| Formula | Space group | Theory | Computed energy gap [eV] |
|---|---|---|---|
| Pt2SOTe2 | Cm | HSE12 | 0.00 |